Simulation summary

| Crystal | Space group | Case | Method | Result |
|---|---|---|---|---|
| hexagonal Zr<sub>3</sub>N<sub>2</sub>S | P6<sub>3</sub>/mmc | Br<sub>S</sub>, site fraction 1/6 | r²SCAN | density of electronic states g(E) within roughly 0.4 eV on either side of the Fermi level 0.289 states/eV per atom |
| tetragonal SnCdK<sub>2</sub>S<sub>4</sub> | I-42m | (001) slab, 13.4 Å slab | HSE12s | E<sub>vac</sub> − E<sub>VBM</sub> 6.47 eV |
| monoclinic Ti<sub>3</sub>Ca<sub>2</sub>O<sub>8</sub> | C2/m | (110) slab, 15.7 Å slab | GGA-PBEsol | γ<sub>surf</sub> 0.89 J/m2 |
| orthorhombic PbSrGeSe<sub>4</sub> | Ama2 | - | r²SCAN | average distance between Pb and its 8 nearest neighbours 3.316 Å |